DFT results

With LAK on r²SCAN geometries, we obtain for an O atom (bonded to 1 In, 1 Ga and 1 Zn; 2.44 Å from the defect) at an O vacancy holding one H (charge -1; as H on metal; the missing O was bonded to 1 In, 1 Ga and 2 Zn; nearest metals Zn at 1.3 Å, Ga at 1.9 Å, Zn at 1.9 Å, In at 2.6 Å and Ga at 3.2 Å) in a-InGaZnO4 (cooling rate 3 K/ps) (remark: such values missed their lab check; a learned potential made the glass; it may ionize in a larger cell; metals trap two of the electrons, and in HSE06 such forms are almost never as stable as charge +1) a quadrupole coupling C_Q of ¹⁷O of 3.86 MHz. Calculations on an O atom (bonded to 3 Ga; 3.95 Å from the defect) at an O vacancy (charge +2; the missing O was bonded to 1 Ga and 2 Zn; nearest metals Ga at 2.2 Å, Zn at 2.4 Å, Zn at 2.6 Å, Ga at 3.2 Å and Ga at 3.5 Å) in a-InGaZnO (In:Ga:Zn = 1:4:1) with r2SCAN meta-GGA (remark: such values missed their lab check; a learned potential made the glass; includes a lasting rearrangement of the glass) yield a quadrupole coupling C_Q of ¹⁷O of 5.72 MHz and a field-gradient asymmetry η of 0.15. Calculations on an O atom (bonded to 4 Zn at 1.95 to 2.08 Å) (the lower in coupling of 2 such) in gallium zinc oxide (amorphous, 1 Ga per 5 Zn) (pristine structure from quench run 4) with r²SCAN with semicore states (remark: such values missed their lab check; a learned potential made the glass) yield a quadrupole coupling C_Q of ¹⁷O of -1.54 MHz. Calculations on an O atom (bonded to 1 In and 3 Zn; to 1 In and 2 Zn without the defect; 3.41 Å from the defect) at an O vacancy (charge 0; the missing O was bonded to 1 In, 2 Ga and 1 Zn; nearest metals In at 1.6 Å, Ga at 2.0 Å, Zn at 2.1 Å, Ga at 2.2 Å and Zn at 3.6 Å) in a-InGaZnO (In:Ga:Zn = 1:3:2) with LAK on r²SCAN geometries (remark: such values missed their lab check; a learned potential made the glass) yield a quadrupole coupling C_Q of ¹⁷O of -2.39 MHz. With LAK on r²SCAN geometries, we obtain for an O atom (bonded to 2 Ga and 1 Zn; 3.14 Å from the defect) at interstitial H (charge +1; as a hydroxyl; nearest metals Ga at 2.4 Å, Ga at 2.4 Å, Ga at 2.8 Å, Zn at 2.9 Å and Ga at 3.0 Å) in gallium zinc oxide (amorphous, 5 Ga per 1 Zn) (remark: such values missed their lab check; a learned potential made the glass) a quadrupole coupling C_Q of ¹⁷O of 5.06 MHz. With r²SCAN with semicore states, we obtain for an O atom (bonded to 1 In and 2 Ga at 1.86 to 2.15 Å) in amorphous In-Ga oxide (In:Ga = 1:2) (defect-free, quenched sample 5) (remark: such values missed their lab check; a learned potential made the glass; the sign means little, as η is near 1) a quadrupole coupling C_Q of ¹⁷O of 4.89 MHz. Calculations on an O atom (bonded to 2 In and 2 Zn; 2.89 Å from the defect) at an O vacancy holding two H (charge 0; as two H on metals; the missing O was bonded to 2 In and 2 Zn; nearest metals Zn at 1.8 Å, In at 2.2 Å, In at 2.4 Å, Zn at 2.6 Å and Ga at 3.3 Å) in a-InGaZnO (In:Ga:Zn = 1:1:2) with HSE06 on r²SCAN geometries (remark: such values missed their lab check; a learned potential made the glass) yield a quadrupole coupling C_Q of ¹⁷O of 1.89 MHz. Calculations on an O atom (neighbours Ga at 1.82 Å (which has 4 O), In at 2.05 Å (5 O), In at 2.15 Å (6 O); 1.91 Å from the defect) at an O vacancy (charge +2; the missing O was bonded to 2 In, 1 Ga and 1 Zn; nearest metals In at 2.3 Å, In at 2.6 Å, Zn at 2.7 Å, Ga at 2.7 Å and In at 3.4 Å) in amorphous In-Ga-Zn oxide (In:Ga:Zn = 2:3:1) with LAK on r²SCAN geometries (remark: such values missed their lab check; a learned potential made the glass) yield a quadrupole coupling C_Q of ¹⁷O of 5.24 MHz and a field-gradient asymmetry η of 0.36. With LAK on r²SCAN geometries, we obtain for an O atom (bonded to 3 Ga; 3.68 Å from the defect) at an O vacancy with one H 3.9 Å away (charge -1; as H on metal; the missing O was bonded to 1 In, 2 Ga and 1 Zn; the metals nearest to the vacant site are Ga at 1.8 Å, In at 2.0 Å, In at 2.2 Å, Zn at 2.5 Å and In at 3.2 Å) in a-InGaZnO (In:Ga:Zn = 1:2:1) (remark: such values missed their lab check; a learned potential made the glass; the structure isn't a minimum in HSE06; metals trap two of the electrons, and in HSE06 such forms are almost never as stable as charge +1) a quadrupole coupling C_Q of ¹⁷O of 4.96 MHz. With LAK on r²SCAN geometries, we obtain for an O atom (bonded to 2 In and 1 Ga at 1.88 to 2.18 Å) in amorphous In-Ga oxide (In:Ga = 1:1) (defect-free, quenched sample 6) (remark: such values missed their lab check; a learned potential made the glass) a quadrupole coupling C_Q of ¹⁷O of 2.67 MHz. Calculations on an O atom (of a hydroxyl; neighbours Zn at 2.00 Å (which has 4 O), In at 2.32 Å (6 O), In at 2.46 Å (6 O); H at 0.969 Å; 0.97 Å from the defect) at an O vacancy holding two H (charge +2; as one H on metal and a hydroxyl; the missing O was bonded to 1 In and 2 Zn; nearest metals Zn at 1.7 Å, In at 2.1 Å, Zn at 2.5 Å, In at 3.4 Å and In at 3.5 Å) in indium zinc oxide (amorphous, 2 In per 1 Zn) with LAK on r²SCAN geometries (remark: such values missed their lab check; a learned potential made the glass) yield a quadrupole coupling C_Q of ¹⁷O of -6.45 MHz and a field-gradient asymmetry η of 0.37. With LAK on r²SCAN geometries, we obtain for an O atom (bonded to 2 In, 1 Ga and 1 Zn; 3.10 Å from the defect) at an O vacancy holding one H (charge +1; as H on metal; the missing O was bonded to 2 In and 2 Zn; nearest metals Zn at 1.7 Å, Zn at 1.8 Å, In at 2.5 Å, In at 2.7 Å and Zn at 3.6 Å) in a-InGaZnO (In:Ga:Zn = 3:1:1) (remark: such values missed their lab check; a learned potential made the glass) a quadrupole coupling C_Q of ¹⁷O of 2.59 MHz. Calculations on an O atom (bonded to 4 Zn at 1.95 to 2.03 Å) in amorphous Ga-Zn oxide (Ga:Zn = 1:2) (defect-free, quenched sample 6) with r²SCAN with semicore states (remark: such values missed their lab check; a learned potential made the glass) yield a quadrupole coupling C_Q of ¹⁷O of -1.51 MHz. Calculations on an O atom (bonded to 1 In, 1 Ga and 1 Zn; 3.87 Å from the defect) at interstitial H (charge -1; as a hydroxyl; nearest metals In at 2.4 Å, Ga at 2.5 Å, In at 2.5 Å, In at 2.6 Å and Zn at 2.7 Å) in a-InGaZnO (In:Ga:Zn = 4:1:1) with r2SCAN meta-GGA (remark: such values missed their lab check; a learned potential made the glass; it may ionize in a larger cell; metals trap two of the electrons, and in HSE06 such forms are almost never as stable as charge +1; includes a lasting rearrangement of the glass; the sign means little, as η is near 1) yield a quadrupole coupling C_Q of ¹⁷O of 3.62 MHz and a field-gradient asymmetry η of 0.91. With LAK on r²SCAN geometries, we obtain for an O atom (bonded to 2 In and 1 Ga; to 3 In and 1 Ga without the defect; 3.79 Å from the defect) at an O vacancy holding one H (charge +1; as H on metal; the missing O was bonded to 4 In; nearest metals In at 2.0 Å, In at 2.3 Å, In at 2.4 Å, In at 2.5 Å and In at 3.3 Å) in indium gallium oxide (amorphous, 2 In per 1 Ga) (remark: such values missed their lab check; a learned potential made the glass; includes a lasting rearrangement of the glass) a quadrupole coupling C_Q of ¹⁷O of 5.01 MHz. Calculations on an O atom (bonded to 1 In and 3 Zn; 2.70 Å from the defect) at an O vacancy (charge 0; the missing O was bonded to 1 In and 3 Zn; nearest metals In at 2.1 Å, Zn at 2.2 Å, Zn at 2.5 Å, Zn at 2.7 Å and Zn at 3.1 Å) in indium zinc oxide (amorphous, 1 In per 5 Zn) with HSE06 on r²SCAN geometries (remark: such values missed their lab check; a learned potential made the glass; it may ionize in a larger cell) yield a quadrupole coupling C_Q of ¹⁷O of -1.96 MHz. With HSE06 on r²SCAN geometries, we obtain for an O atom (bonded to 3 Ga; 3.89 Å from the defect) at an O vacancy holding one H (charge +1; as H on metal; the missing O was bonded to 3 Ga; nearest metals Ga at 2.0 Å, Ga at 2.0 Å, Ga at 2.2 Å, Ga at 3.1 Å and Ga at 3.3 Å) in Ga2O3 with an amorphous structure (remark: such values missed their lab check; a learned potential made the glass) a quadrupole coupling C_Q of ¹⁷O of 6.63 MHz. Calculations on an O atom (neighbours Zn at 2.04 Å (which has 4 O), In at 2.07 Å (5 O), In at 2.16 Å (6 O), In at 2.52 Å (6 O); 2.38 Å from the defect) at an O vacancy (charge +2; the missing O was bonded to 4 In; nearest metals In at 2.4 Å, In at 2.4 Å, In at 2.5 Å, In at 2.6 Å and Zn at 3.7 Å) in indium zinc oxide (amorphous, 5 In per 1 Zn) with LAK on r²SCAN geometries (remark: such values missed their lab check; a learned potential made the glass; the sign means little, as η is near 1) yield a quadrupole coupling C_Q of ¹⁷O of -2.77 MHz and a field-gradient asymmetry η of 0.91. With HSE06 on r²SCAN geometries, we obtain for an O atom (bonded to 1 In, 1 Ga and 2 Zn; 3.00 Å from the defect) at an O vacancy holding one H (charge -1; as H on metal; the missing O was bonded to 3 In and 1 Zn; nearest metals In at 1.6 Å, In at 2.0 Å, Zn at 2.1 Å, In at 2.7 Å and In at 3.4 Å) in a-InGaZnO (In:Ga:Zn = 5:1:3) (remark: such values missed their lab check; a learned potential made the glass; it may ionize in a larger cell; metals trap two of the electrons, and in HSE06 such forms are almost never as stable as charge +1) a quadrupole coupling C_Q of ¹⁷O of -2.43 MHz. Calculations on an O atom (neighbours Zn at 1.95 Å (which has 4 O), In at 2.12 Å (4 O), In at 2.15 Å (4 O), Zn at 2.26 Å (4 O); 2.56 Å from the defect) at an O vacancy (charge 0; the missing O was bonded to 1 In, 1 Ga and 2 Zn; nearest metals Ga at 1.6 Å, Zn at 1.7 Å, In at 2.1 Å, Zn at 2.6 Å and Ga at 3.3 Å) in amorphous In-Ga-Zn oxide (In:Ga:Zn = 1:1:4) with r2SCAN meta-GGA (remark: such values missed their lab check; a learned potential made the glass) yield a quadrupole coupling C_Q of ¹⁷O of -2.89 MHz and a field-gradient asymmetry η of 0.79. Calculations on an O atom (bonded to 3 Ga at 1.82 to 2.00 Å) in gallium zinc oxide (amorphous, 2 Ga per 1 Zn) (pristine structure from quench run 4) with r²SCAN with semicore states (remark: such values missed their lab check; a learned potential made the glass) yield a quadrupole coupling C_Q of ¹⁷O of -4.32 MHz. Calculations on an O atom (bonded to 1 Ga and 3 Zn; 3.25 Å from the defect) at an O vacancy (charge 0; the missing O was bonded to 2 Ga and 2 Zn; nearest metals Ga at 1.5 Å, Zn at 1.6 Å, Zn at 2.3 Å, Ga at 2.7 Å and Ga at 3.5 Å) in a-InGaZnO (In:Ga:Zn = 1:3:6) with HSE06 on r²SCAN geometries (remark: such values missed their lab check; a learned potential made the glass) yield a quadrupole coupling C_Q of ¹⁷O of 4.15 MHz. With LAK on r²SCAN geometries, we obtain for an O atom (bonded to 2 In, 1 Ga and 1 Zn; 2.76 Å from the defect) at an O vacancy (charge 0; the missing O was bonded to 2 In and 2 Zn; nearest metals In at 1.6 Å, Zn at 1.8 Å, In at 2.3 Å, Zn at 2.5 Å and Zn at 3.4 Å) in a-InGaZnO (In:Ga:Zn = 2:1:3) (remark: such values missed their lab check; a learned potential made the glass) a quadrupole coupling C_Q of ¹⁷O of -2.20 MHz. With HSE06 on r²SCAN geometries, we obtain for an O atom (bonded to 3 Ga; 2.78 Å from the defect) at an O vacancy holding one H (charge +1; as H on metal; the missing O was bonded to 3 Ga; nearest metals Ga at 1.5 Å, Ga at 1.9 Å, Ga at 3.4 Å, Ga at 3.6 Å and Ga at 3.6 Å) in amorphous In-Ga oxide (In:Ga = 1:5) (remark: such values missed their lab check; a learned potential made the glass; includes a lasting rearrangement of the glass) a quadrupole coupling C_Q of ¹⁷O of 5.67 MHz. Calculations on an O atom (bonded to 2 In and 2 Zn at 1.97 to 2.21 Å) in a-InGaZnO (In:Ga:Zn = 3:2:1) (pristine structure from quench run 3) with LAK on r²SCAN geometries (remark: such values missed their lab check; a learned potential made the glass) yield a quadrupole coupling C_Q of ¹⁷O of 2.69 MHz. With r²SCAN with semicore states, we obtain for an O atom (bonded to 4 In at 2.13 to 2.20 Å) in In2O3 with an amorphous structure (pristine structure from quench run 7) (remark: such values missed their lab check; a learned potential made the glass) a quadrupole coupling C_Q of ¹⁷O of -1.13 MHz. With LAK on r²SCAN geometries, we obtain for an O atom (neighbours Zn at 1.97 Å (which has 4 O), In at 2.10 Å (6 O), In at 2.19 Å (4 O), In at 2.42 Å (7 O); 3.58 Å from the defect) at an O vacancy (charge 0; the missing O was bonded to 3 In and 1 Ga; nearest metals In at 1.9 Å, In at 2.1 Å, In at 2.3 Å, Ga at 2.9 Å and Zn at 3.3 Å) in a-InGaZnO (In:Ga:Zn = 3:1:2) (remark: such values missed their lab check; a learned potential made the glass) a quadrupole coupling C_Q of ¹⁷O of 2.13 MHz and a field-gradient asymmetry η of 0.51. Calculations on an O atom (bonded to 3 In at 2.05 to 2.13 Å) in indium gallium oxide (amorphous, 3 In per 1 Ga) (pristine structure from quench run 6) with LAK on r²SCAN geometries (remark: such values missed their lab check; a learned potential made the glass) yield a quadrupole coupling C_Q of ¹⁷O of 4.44 MHz. Calculations on an O atom (bonded to 2 Ga and 1 Zn; 2.69 Å from the defect) at interstitial H (charge +1; as a hydroxyl; nearest metals Zn at 2.2 Å, Ga at 2.3 Å, Zn at 2.4 Å, Zn at 2.6 Å and Ga at 2.6 Å) in gallium zinc oxide (amorphous, 1 Ga per 1 Zn) with r2SCAN meta-GGA (remark: such values missed their lab check; a learned potential made the glass) yield a quadrupole coupling C_Q of ¹⁷O of 6.20 MHz and a field-gradient asymmetry η of 0.31.